DFT results

According to B3LYP+SOC, a neutral selenium vacancy defect (Vac_Se) in Sn2PbSSe2 (I4/mmm, #139) (calculated in a cell of 30 atoms) (remark: doubtful: the cells may differ in a second way, such as a distortion that only some of them made, so their differences needn't come from the stated change) has a computed widest gap near the Fermi level of 0.351 eV and a computed gap between filled and empty levels of 0.351 eV.
At the PBEsol level, a (11-20)-oriented surface of ordered In0.6Ga0.4As0.4Sb0.6 (R3m, #160) (slab thickness = 6.6 Å) shows a surface energy of 0.52 J/m².
According to PBEsol, a (101)-oriented surface of ZnNdAsO (P4/nmm, #129) (slab thickness = 3.6 Å) has a mean distance to the nearest neighbour of 2.277 Å, a distance between the film's outermost nuclei of 2.340 Å and a shortest distance between two atoms of 2.169 Å.
At the PBEsol level, ordered Ga0.5Al0.5Sb (I-42d, #122) shows a volume of 28.9 Å³ per atom.
According to r²SCAN+SOC, Ir2MoMg (P4/mmm, #123) has a density of states within about 0.4 eV of the Fermi level of 0.565 states/eV per atom.
According to DD-RSH-CAM, phosphorus substituting for nitrogen (P_N) (site 4 of 5) in ordered Sc0.6Ga0.2Al0.2N (R3m, #160) (on 1 of 20 sublattice sites) has a computed widest gap near the Fermi level of 1.581 eV and a computed gap between filled and empty levels of 1.581 eV.
According to MGGAC, a (110)-oriented surface of CdSbSe2I (C2/m, #12) (slab thickness = 7.9 Å) has an ionization energy of 6.68 eV.
At the BEEF-vdW level, a (10-10)-oriented surface of SnFrAs (P63mc, #186) (slab thickness = 14.6 Å) (remark: doubtful: it includes the strain energy of another functional's geometry) shows a surface energy of 0.35 J/m².